Computed values

[RPBE//r2SCAN+rVV10] monoclinic HfO2(-111) hydroxylated to 2.3 terminal OH/nm² and 2.3 bridging OH/nm², reaction O-H* + NbCl5 → O-NbCl4* + HCl (first ligand exchange), in-plane supercell area of 1.31 nm² (remark: r2SCAN+rVV10 missed its lab check on barriers; a surface atom is also pulled from its site; other bonds change too; the path ends above the lowest product, and the step's own rise may be far lower; the saddle covers only part of the step): overall barrier E_b (biggest climb from any state to a downstream state, up to and including desorption) = 0.79 eV
[rev-vdW-DF2//r2SCAN+rVV10] bare GaSb(110), etch step *Ga + *SbH2 + HBr(g) → *Ga-Br + SbH3(g) (HBr turning SbH2 into SbH3; once the site has reacted with 2 HBr), 1.58 nm² cell (remark: not checked against measurements; a better way to the gas may need less; a higher saddle may lie on the way; the barrier may be largely the molecule's release from another site; the saddle covers only a later part of the step): max(E_later − E_earlier) over all pairs of states on the reaction pathway, desorption included = 0.92 eV
[RPBE on rescaled rev-vdW-DF2 geometries] outward O diffusion at Ru(10-11), most weakly bound atom of a 4.5 atoms/nm² O adlayer (3 per cell), the rest remaining adsorbed, from its most stable site at a depth of 2.15–4.3 Å to its most stable subsurface site within 2.15 Å of the surface (remark: not checked against measurements): overall electronic energy barrier (w/o ZPVE) = 1.44 eV
[ωB97M-V//r2SCAN+rVV10] fluorinated bixbyite In2O3(111), with 3.4 F per nm², ligand transfer F* + GaCl3 → Cl* + GaFCl2, which hands Cl to a top In atom (originally bonded to 3 O and 3 F), 1.78 nm² cell (remark: r2SCAN+rVV10 missed its lab check on barriers; a higher saddle may lie on the way; a more strongly bound state lies off this path; the reagent may bind far more strongly at the surface's O): largest cumulative energy rise from any state to a later one on the reaction and desorption pathway = 2.31 eV
[HSE06-D3(BJ)//r2SCAN+rVV10 with a ωB97M-V cluster correction] α-quartz SiO2(0001) with 9.7 F per nm², etch step (*O)2SiF2 + HF(g) + NH3(g) → (*O)SiF3 + *OH + NH3(g) (HF breaking the Si-O back bond, with NH3 as the proton's relay), 1.44 nm² cell (remark: r2SCAN+rVV10 missed its lab check on barriers; a barrierless path may exist; a better way to the gas may need less; a higher saddle may lie on the way; the saddle covers only a later part of the step): max(E_later − E_earlier) over all pairs of states on the reaction pathway, desorption included = 0.77 eV
[ωB97M-V//r2SCAN+rVV10] MgF2(110) slab, ligand transfer F* + Sn(acac)2 → acac* + SnF(acac), which hands acac to a top Mg atom (originally bonded to 5 F), surface area of 1.58 nm² per cell (remark: r2SCAN+rVV10 missed its lab check on barriers; a lower path may exist; a more strongly bound state lies off this path; the saddle may be that of another motion): largest cumulative energy rise from any state to a later one on the reaction and desorption pathway = 1.26 eV
[RPBE//r2SCAN+rVV10] hydroxylated monoclinic ZrO2(001), with 7.5 bridging OH per nm², reaction O-H* + O-Ta(NMe2)4* → (O)2Ta(NMe2)3* + HNMe2 (later ligand exchange; following O-H* + Ta(NMe2)5 → O-Ta(NMe2)4* + HNMe2; the grafted Ta is bonded to two O of the surface), in-plane supercell area of 1.07 nm² (remark: r2SCAN+rVV10 missed its lab check on barriers; other bonds change too): overall barrier E_b (biggest climb from any state to a downstream state, up to and including desorption) = 0.00 eV
[RPBE//r2SCAN+rVV10] H-covered Ge(001)-2×1, reaction GeH3(g) + H* → GeH4(g) (abstraction by a radical) at a surface Ge atom, 2.56 nm² cell (remark: r2SCAN+rVV10 missed its lab check on barriers; no saddle was found; the barrier from the intact adsorbed state is unknown): max(E_j − E_i) over all states i and later states j of the reaction path, including the desorbed state = 0.00 eV